First-principles data

At the r²SCAN level, HfPdGe in P21/m (remark: −2.76 eV and −2.85 eV on other faces) shows an adsorption energy of F by r2SCAN of -2.648 eV.
According to r²SCAN, the (0001) facet of hexagonal Ta4Fe3 in P6/mmm has an adsorption energy of F by r2SCAN of -2.563 eV.